{"compound": "Li₁₇Sr₂", "space_group": "P6/mmm", "method": "r2SCAN", "net magnetization [Bohr magnetons per atom]": 0.00}
{"compound": "ErMnSi", "space_group": "Pnma", "method": "r2SCAN", "remark": "4f moments left out", "net magnetization [Bohr magnetons per atom]": 0.00}
{"compound": "Li₂Tl(CN)₃", "space_group": "Cm", "method": "r2SCAN", "net magnetization [Bohr magnetons per atom]": 0.00}
{"compound": "Mn₈Co₃Ni₃Pt₂", "space_group": "Pm-3m", "method": "r2SCAN", "enthalpy of formation [eV/atom]": -0.35}